Simulation summary

At the DFT (r2SCAN) level, the (041) face of HoNiCu4 intermetallic (space group Cmmm, no. 65) (no spin) shows a specific surface energy of 1.70 J/m².
At the DFT (r2SCAN) level, Mn3CoSi (manganese cobalt silicide) (space group P213, no. 198) shows an E_form of -0.28 eV atom⁻¹.